Calculated properties

Within r2SCAN+rVV10, orthorhombic AsO₂ [#62] is found to have an in-plane electron effective mass of 0.79 m0, a conduction-band density-of-states effective mass of 2.1 m0, an effective density of states in the conduction band at 300 K of 7.5e+19 cm⁻³, a gap to the next-higher conduction band of 0.00 eV, a hole effective mass mp* of 3.7 m0 and a hole mass mh along the layers of 5.5 m0.
BiMg2O2(AsO4) [Cmcm] was studied in DFT-r2SCAN, where its calculated lowest direct bandgap equals 4.08 eV and its calculated energy gap including spin-orbit interaction equals 3.68 eV.